Simulation summary

[PBE0-D3(BJ)//ωB97X-D3(BJ)] gas-phase DEA channel Co(CF₃)(CO)₄ + e⁻ → Co(CF₃)(CO)₃⁻ + CO (remark: not checked against measurements; the double hybrid and the other functionals disagree): thermodynamic threshold energy at 0 K = -0.96 eV
[PBE0-D3(BJ)//ωB97X-D3(BJ)] reaction Fe(CO)₄(PF₃)(g) + e⁻ → Fe(CO)₄⁺(g) + PF₃(g) + 2e⁻ (remark: not checked against measurements; the double hybrid and the other functionals disagree; a ground state's spin is unsure): thermodynamic threshold energy at 0 K = 8.84 eV
[PBE0-D3(BJ)//ωB97X-D3(BJ)] gas-phase dissociative ionization e⁻ + Cr(CO)5(NCMe) → Cr(CO)5⁺ + MeCN + 2 e⁻, NCMe: acetonitrile (remark: not checked against measurements; the double hybrid and the other functionals disagree; a ground state's spin is unsure): thermodynamic threshold energy at 0 K = 9.31 eV
[CCSD(T)//ωB97X-D3(BJ)] gas-phase dissociative electron attachment e⁻ + AlCl2(StBu) → AlCl(StBu) + Cl⁻ (remark: not checked against measurements): thermodynamic threshold energy at 0 K = 1.48 eV
[CCSD(T)//ωB97X-D3(BJ)] gas-phase dissociative electron attachment e⁻ + YCl2(NEt2) → YCl2⁻ + NEt2 (remark: not checked against measurements): thermodynamic threshold energy at 0 K = 2.28 eV
[B2GP-PLYP-D3(BJ)//ωB97X-D3(BJ)] the gas-phase dissociative electron attachment e⁻ + Ge(Me-amd)2 → Ge(Me-amd) + Me-amd⁻, Me-amd: N,N'-dimethylacetamidinato (remark: not checked against measurements): thermodynamic threshold energy at 0 K = 1.44 eV
[PBE0-D3(BJ)//ωB97X-D3(BJ)] gas-phase dissociative electron attachment e⁻ + Cu(acac)(py) → Cu(py) + acac⁻, acac: acetylacetonato, py: pyridine (remark: not checked against measurements): thermodynamic threshold energy at 0 K = 1.32 eV
[CCSD(T)//ωB97X-D3(BJ)] gas-phase dissociative ionization e⁻ + GeCl3(SMe) → GeCl2(SMe)⁺ + Cl + 2 e⁻ (remark: not checked against measurements): thermodynamic threshold energy at 0 K = 11.43 eV